compound & space group & theory & result \\
\hline
Sr$_{3}$Pd$_{3}$Ga$_{2}$Sn & No. 38 & PET-OMAD-S (machine-learned potential) & transverse speed of sound in a polycrystal 1.844 km/s; elastic Debye temperature 219.2 K \\
Ca$_{4}$Al$_{3}$GaO$_{10}$ & No. 8 & MACE-MPA-0+D3(BJ) (machine-learned potential) & transverse speed of sound in a polycrystal 4.569 km/s; elastic Debye temperature 670.4 K \\
Mn4Ru4Rh4Si3Ge & P-43m & PET-OMat-S (machine-learned potential) & transverse speed of sound in a polycrystal 3.197 km/s; elastic Debye temperature 449.1 K \\
Ba$_{2}$Sr$_{2}$SeTe$_{3}$ & No. 65 & PBEsol & transverse speed of sound in a polycrystal 2.024 km/s; elastic Debye temperature 200.1 K \\
SrCaCu$_{2}$O$_{4}$ & No. 139 & PBEsol & transverse speed of sound in a polycrystal 3.658 km/s; elastic Debye temperature 524.2 K \\
Mg$_{3}$CdHgSeTe$_{4}$ & No. 8 & PBEsol & transverse speed of sound in a polycrystal 1.592 km/s; elastic Debye temperature 167.3 K; hole mass (harmonic mean over directions) 0.274 m_e \\
Zr4Ta2Si4C & C2/m & r2SCAN & transverse speed of sound in a polycrystal 2.759 km/s; elastic Debye temperature 344.8 K \\
Co2Ni3PtCu8 & C2 & MACE-MPA-0 (machine-learned potential) & transverse speed of sound in a polycrystal 2.492 km/s; elastic Debye temperature 363.9 K \\
Ga$_{2}$Sn$_{4}$BiAs & No. 82 & SevenNet-l3i5 (machine-learned potential) & transverse speed of sound in a polycrystal 1.063 km/s; elastic Debye temperature 112.4 K \\
TaNb$_{3}$Cr$_{4}$B$_{8}$ & No. 8 & MACE-MPA-0 (machine-learned potential) & transverse speed of sound in a polycrystal 4.652 km/s; elastic Debye temperature 712.8 K \\
TiCuNi$_{4}$ & No. 160 & EAM (force field) & transverse speed of sound in a polycrystal 2.766 km/s; elastic Debye temperature 397.8 K \\
Cs6K4AgAuBi4 & C2/m & PET-MAD-S 1.6 (machine-learned potential) & transverse speed of sound in a polycrystal 1.116 km/s; elastic Debye temperature 106.1 K \\
Ca$_{4}$Cd$_{3}$AuZn$_{8}$ & No. 8 & MACE-MPA-0 (machine-learned potential) & transverse speed of sound in a polycrystal 1.866 km/s; elastic Debye temperature 224.7 K \\
In$_{3}$Bi$_{3}$Te$_{5}$Se & No. 8 & PBEsol & transverse speed of sound in a polycrystal 1.431 km/s; elastic Debye temperature 149.5 K \\
Ni$_{6}$SiGe & No. 225 & MACE-MPA-0 (machine-learned potential) & transverse speed of sound in a polycrystal 3.245 km/s; elastic Debye temperature 484.0 K \\
Ti$_{2}$CoNiSi$_{2}$ & No. 26 & PET-OMat-S (machine-learned potential) & transverse speed of sound in a polycrystal 4.026 km/s; elastic Debye temperature 565.7 K \\
Nb$_{8}$Mn$_{3}$Fe$_{5}$ & No. 221 & PBEsol & transverse speed of sound in a polycrystal 2.780 km/s; elastic Debye temperature 387.7 K \\
Hg$_{6}$ZnCdTe$_{8}$ & No. 1 & PET-MAD-S 1.6+D3(BJ) (machine-learned potential) & transverse speed of sound in a polycrystal 1.302 km/s; elastic Debye temperature 135.0 K \\
Zr$_{3}$MoVRuSi$_{3}$ & No. 6 & PET-OMat-S (machine-learned potential) & transverse speed of sound in a polycrystal 3.478 km/s; elastic Debye temperature 454.1 K \\
FeCo4Pd3Pt2 & Pmmm & EAM (force field) & transverse speed of sound in a polycrystal 2.239 km/s; elastic Debye temperature 318.7 K \\
Fe$_{4}$CoPt$_{3}$ & No. 139 & PBEsol & transverse speed of sound in a polycrystal 2.660 km/s; elastic Debye temperature 378.1 K \\
Mg4WTe3O16 & C2 & PET-OMat-S+D3(BJ) (machine-learned potential) & transverse speed of sound in a polycrystal 3.650 km/s; elastic Debye temperature 540.2 K \\
Cd$_{2}$Sn$_{2}$AsP$_{3}$ & No. 42 & SevenNet-0 (machine-learned potential) & transverse speed of sound in a polycrystal 1.899 km/s; elastic Debye temperature 212.2 K \\
Zn4STeSe2 & Pm & SevenNet-l3i5 (machine-learned potential) & transverse speed of sound in a polycrystal 2.017 km/s; elastic Debye temperature 233.0 K \\
Li$_{3}$TaNb$_{2}$Co$_{3}$Al$_{3}$ & No. 44 & PET-OMat-S+D3(BJ) (machine-learned potential) & transverse speed of sound in a polycrystal 3.795 km/s; elastic Debye temperature 536.3 K \\
Pd4AgHg2 & Immm & SevenNet-l3i5 (machine-learned potential) & transverse speed of sound in a polycrystal 1.597 km/s; elastic Debye temperature 207.6 K \\
CaMg3B16 & Pm & MACE-MPA-0 (machine-learned potential) & transverse speed of sound in a polycrystal 5.920 km/s; elastic Debye temperature 939.0 K \\
Cd8SeS3Te4 & Pm & MACE-MPA-0 (machine-learned potential) & transverse speed of sound in a polycrystal 1.602 km/s; elastic Debye temperature 169.0 K \\
Ag$_{4}$Ge$_{2}$S$_{4}$TeSe & No. 8 & PET-OMat-S (machine-learned potential) & transverse speed of sound in a polycrystal 1.679 km/s; elastic Debye temperature 192.5 K \\
Sc8As3PSb4 & I4/mmm & MACE-MPA-0 (machine-learned potential) & transverse speed of sound in a polycrystal 3.036 km/s; elastic Debye temperature 352.3 K \\
Cu$_{4}$MnNiGe$_{2}$S$_{8}$ & No. 38 & MACE-MPA-0 (machine-learned potential) & transverse speed of sound in a polycrystal 2.498 km/s; elastic Debye temperature 314.9 K \\
Mg$_{3}$CdS$_{3}$Se & No. 47 & r2SCAN & transverse speed of sound in a polycrystal 3.512 km/s; elastic Debye temperature 434.5 K \\